At the one-shot HSE06 on r2SCAN+rVV10 orbitals and geometries level, an unsupported 4-cation-layer HfO₂ (010) slab cleaved from the antipolar Pbca phase (Miller indices referred to a 10.0 × 5.2 × 5.0 Å cell, clean surface) (remark: not checked against measurements) shows an energy of the crystal that it was cut from relative to the bulk monoclinic (P21/c) phase of 56.9 meV per cation. According to LDA on r2SCAN+rVV10 geometries, a substrate-free ZrO₂ film with a thickness of 8 cation layers, cut parallel to the (101) plane of the polar Pca21 crystal (c-axis polarization, 1 NH₃ added to each side of the slab, in-plane cell area 37 Å²) (remark: not checked against measurements) has an energy of the crystal that it was cut from relative to the bulk monoclinic (P21/c) phase of 40.1 meV per cation. According to LDA on r2SCAN+rVV10 geometries, a free-standing (010) film of 6 cation layers cut from polar orthorhombic (Pca21) Hf0.5Zr0.5O2 (polar axis c, Hf and Zr in alternate planes, with 2 × (O replaced by 2 F) on each face per 27 Å² cell) (remark: not checked against measurements) has an energy of the crystal that it was cut from relative to the bulk monoclinic (P21/c) phase of 43.3 meV per cation.